At the DFT (PBE) level, Nb substituting for Mo (site 2 of 2) in a sheet of WMo2ReS8 (Nb doping level: 25%) shows a workfunction of 4.58 eV. At the DFT (PBEsol) level, the La2HgPbSi2(010) surface in Imm2 (d_slab = 9.1 Å) shows a workfunction of 3.23 eV. At the DFT (PBE) level, the ordered W0.5Mo0.5Ge0.5Si1.5(110) surface in P4mm (d_slab = 9.2 Å) shows a workfunction of 4.31 eV. At the PBE+D3(BJ) level, a 2D sheet of TaSnSe2S2 in Pm (2-layer-thick film) (remark: doubtful) shows a workfunction of 5.29 eV.